LaInAl3 in I4mm | HSE06 | density of electronic states g(E) within roughly 0.2 eV on either side of the Fermi level: 0.457 states/eV per atom
Sc2Al3 in P4/m | PBEsol | density of electronic states g(E) within roughly 0.2 eV on either side of the Fermi level: 0.643 states/eV per atom | G_Hill: 55.73 GPa | Young's modulus (Voigt–Reuss–Hill average): 136.4 GPa | single-crystal elastic constant C11: 151.9 GPa | single-crystal elastic constant C12: 35.27 GPa | single-crystal elastic constant C13: 64.47 GPa
PbGe4C in P3m1, lattice fixed to that of SnGe4C | HSE06 | density of electronic states g(E) within roughly 0.2 eV on either side of the Fermi level: 0.142 states/eV per atom
WNbC in P-3m1 | optB86b-vdW | density of electronic states g(E) within roughly 0.2 eV on either side of the Fermi level: 0.395 states/eV per atom
AuSn2 in Pnnm, +1.5% biaxial strain in the (010) plane | LDA (VWN) | density of electronic states g(E) within roughly 0.2 eV on either side of the Fermi level: 0.448 states/eV per atom
Ta4ZnC2P in P-6m2 | MS-B86bl | density of electronic states g(E) within roughly 0.2 eV on either side of the Fermi level: 0.315 states/eV per atom
BaSi2 in P6/mmm | revTPSS | density of electronic states g(E) within roughly 0.2 eV on either side of the Fermi level: 0.570 states/eV per atom | average vF: 5.669 10⁵ m/s
V3W5 in Im-3m, -0.75% biaxial strain in the (110) plane | r2SCAN | density of electronic states g(E) within roughly 0.2 eV on either side of the Fermi level: 0.541 states/eV per atom | elastic strain energy: 2.246 meV atom⁻¹ | mean in-plane stress (negative in compression): -3.213 GPa
RbTaF3 in Pm-3m, -0.75% equibiaxial strain in (001) | r2SCAN+SOC | density of electronic states g(E) within roughly 0.2 eV on either side of the Fermi level: 0.999 states/eV per atom | elastic strain energy: 0.723 meV atom⁻¹ | mean in-plane stress (negative in compression): -1.089 GPa
Ca3IrAl3Si2 in P-62m | PBEsol (remark: doubtful) | density of electronic states g(E) within roughly 0.2 eV on either side of the Fermi level: 0.686 states/eV per atom
Pd3Ag in Pm-3m, -2.25% biaxial strain in the (001) plane | r2SCAN | density of electronic states g(E) within roughly 0.2 eV on either side of the Fermi level: 0.982 states/eV per atom | mean in-plane stress (negative in compression): -4.006 GPa
NbSi2C3 in I-4m2 | MS1 | density of electronic states g(E) within roughly 0.2 eV on either side of the Fermi level: 0.453 states/eV per atom
VRuIr6 in P4/mmm | r2SCAN | density of electronic states g(E) within roughly 0.2 eV on either side of the Fermi level: 0.822 states/eV per atom
LaAlPAs in P-4m2 | LDA | density of electronic states g(E) within roughly 0.2 eV on either side of the Fermi level: 0.107 states/eV per atom
Lu3HfPd4 in Cm, under uniaxial strain of +0.8% in the [001] direction | PBEsol | density of electronic states g(E) within roughly 0.2 eV on either side of the Fermi level: 0.572 states/eV per atom | elastic strain energy: 0.419 meV atom⁻¹ | σ (uniaxial, tension positive): 0.744 GPa
antiperovskite Co3InN | LDA (VWN) | density of electronic states g(E) within roughly 0.2 eV on either side of the Fermi level: 0.801 states/eV per atom | spin polarization near EF: -24.66 % | largest local magnetic moment (spin contribution): 0.737 Bohr magnetons